formula	symmetry	functional	density of states within about 0.2 eV of the Fermi level [states/eV per atom]
CoSi2	C2/m, No. 12	HSE06	0.263